Simulation summary

Compound, Space group, Case, Method, Remark, Result
AlLiFr2F6, P-3m1, -, hybrid DFT (HSE06), -, cell parameter a 6.409 Å; unit cell dimension c 5.048 Å
Al5Ni2Ta(100) slab, I4/mmm, t_film = 3.9 Å, DFT (r2SCAN), -, nearest-neighbor distance averaged over all atoms 2.421 Å; slab thickness between the outermost nuclei 2.239 Å; shortest interatomic distance 2.355 Å
SrMgGe3, Cmcm, "(110) surface, 8.5 Å film", MGGAC, -, vacuum work function 2.90 eV
A15 RhCr3, -, -, DFT (r2SCAN), -, electronic DOS in a window of about ±0.4 eV centered on the Fermi energy 1.390 states/eV per atom
SnAu5, C2/m, -, TPSS, doubtful, real part of the complex refractive index at 589 nm 1.534
Sn4PbS5, I4, -, MS1, -, direction-averaged hole mass mh (harmonic mean) 0.362 m_0
Zr2Si, I4/mcm, "Sb substituting for Si, 1 in 8", MACE-MPA-0 (machine-learned potential), -, substitution energy E_sub 0.81 eV
PdSeI2, P-1, "(100) surface, 12.3 Å film", DFT (LDA), -, conduction band minimum below the vacuum level 5.41 eV
Hf4AuZnN2, P-6m2, "(11-20) surface, 6.4 Å film", DFT (PBEsol), -, surface energy σ 2.01 J m⁻²
BaLa5Sb6, C2/m, "(010) surface, 6.9 Å film", HSEsol, doubtful: it includes the strain energy of another functional's geometry, surface energy σ 1.13 J m⁻²
Ge6Si3C, I-4m2, "C-site Sn, 1 out of 5", GAM, doubtful: it includes the strain energy of another functional's geometry, substitution energy E_sub -3.06 eV
S, C2221, -, r²SCAN+D3(BJ), doubtful: it relaxed to a cell whose proportions differ from the given one's by over 8%, direction-averaged hole mass mh (harmonic mean) 0.871 m_0
Ta5Mo, P-3m1, "(10-10) surface, 12.0 Å film", hybrid DFT (HSE06), -, vacuum work function 3.71 eV
PtNi4, I4/m, "neutral Pt vacancy, 30-atom cell", PBEsol+DMFT, -, largest persistent d-electron local moment in the paramagnet 0.431 μ_B; largest instantaneous d-shell magnetic moment 1.055 μ_B
Sn6Te3Se2, C2/m, -, DFT (LDA), doubtful: it includes the strain energy of another functional's geometry, formation energy referenced to the C2/m phases of Sn6Se5 and Sn6Te5 -6.228 meV atom⁻¹
Ti2Mo2CN, Imm2, "(010) surface, 4.2 Å film", DFT (LDA), -, vacuum work function 4.17 eV